Calculated properties

a single HF molecule on free-standing monolayer hexagonal BN with a four-atom nanopore centred on a missing N, rimmed by 6 atoms each with one H was studied in transition-state theory on r2SCAN+rVV10 (remark: not checked against measurements; rough, by a factor of ten or more; no tunnelling), where its log10(rate/s⁻¹) for single-pore barrier crossing from the gas (p = 1 bar, T = 25 °C) equals 3.8, its log10 of the permeation rate prefactor (s⁻¹ per pore, from the gas phase at 1 bar, 25 °C) equals 4.4, its log10(rate/s⁻¹) for single-pore barrier crossing from the gas (p = 1 bar, T = 400 °C) equals 4.4 and its log10 of the permeation rate prefactor (s⁻¹ per pore, from the gas phase at 1 bar, 400 °C) equals 4.7.